r2SCAN ΔSCF run on non-crystalline InGaZnO4 formed by cooling at 270 kelvin per picosecond, Zn atom (neighbours O at 1.89, 1.90, 2.02 and 2.10 Å; nearest metal Ga at 2.73 Å; 2.56 Å from the defect) at interstitial H (charge +1; as a hydroxyl; nearest metals Ga at 2.4 Å, Zn at 2.4 Å, Zn at 2.6 Å, Zn at 2.9 Å and Zn at 3.2 Å) (remark: not checked against measurements; a learned potential made the glass; without the cell's charged background, about 0.2 eV higher per unit of positive charge) finished: core-level Zn 2p binding-energy shift (relative to its element's mean in the defect-free film) = 0.24 eV